Formula & Symmetry & Method & Result \\
\hline
ordered Mn$_{2}$In$_{0.5}$Al$_{2.5}$ & P4/nmm & r²SCAN & density ρ 4.95 g/cc; cohesive energy (E$_{coh}$) 3.54 eV per atom; DOS at the Fermi level 0.417 per eV per atom \\
ordered Mg$_{0.75}$Zn$_{0.25}$O & Pm$\bar{3}$m & DD-r²SCANH with spin-orbit coupling & E$_{g}$^dir − E$_{g}$ (DD-r2SCANH) 1.07 eV \\